ZrMoN2 (space group R-3m), +0.75% biaxial strain in the (0001) plane
functional: PBEsol
average DOS within approximately ±0.2 eV of the Fermi level: 0.551 states/eV per atom
E(ε) − E(0): 1.557 meV/atom
⟨σ∥⟩ (tension positive): 3.045 GPa

hexagonal PdNiAs (space group #189), +1.2% strain applied along the [11-20] axis
functional: PET-MAD-S 1.6 (machine-learned potential)
E(ε) − E(0): 0.617 meV/atom
σ_uniaxial (tensile > 0): 1.209 GPa

In2GaAlN4 (space group P3m1), P3m1 order with 30% unlike pairs
functional: MACE-MPA-0+D3(BJ) (machine-learned potential)
energy relative to the P3m1 ordering with 40% unlike pairs: 7.047 meV/atom

monoclinic Ge2SiN4 (space group #6), +1% equibiaxial strain in (001)
functional: PBEsol
effective mass of electrons: 0.32 m₀

monoclinic TiSiO4 (space group #3), -1.2% strain applied along the [010] axis
functional: PBEsol+U
remark: doubtful
directionally averaged hole effective mass (harmonic mean): 2.198 m₀

orthorhombic TiNiSi4 (space group #38)
functional: r2SCAN
volume per atom: 13.2 Å^3/atom

tetragonal RuNiAl2 (space group #123)
functional: MACE-MPA-0 (machine-learned potential)
volume per atom: 12.9 Å^3/atom

orthorhombic ThWB4 (space group #65)
functional: SevenNet-0 (machine-learned potential)
volume per atom: 11.4 Å^3/atom

cubic Mn (space group #229)
functional: PBE
remark: not the ground state
average DOS within approximately ±0.2 eV of the Fermi level: 2.029 states/eV per atom
average band velocity magnitude at EF: 2.640 10⁵ m/s
DOS spin polarization near EF: 51.38 %
largest local spin magnetic moment μ_spin: 0.794 μ_B
experimental value: Mn (γ): ordered moment = 2.4 μB (for Mn, antiferromagnetic)

orthorhombic K2CuAs (space group #63), under 1.5 GPa
functional: r2SCAN+D3(BJ)
calculated band-gap energy: 1.38 eV

Ge3SiO8 (space group Cmmm), +0.5% biaxial strain in the (100) plane
functional: PBE0@PBE
calculated band-gap energy: 4.33 eV

orthorhombic CdZnWO4 (space group #26)
functional: r2SCAN+rVV10
remark: doubtful
average DOS within approximately ±0.4 eV of the Fermi level: 0.366 states/eV per atom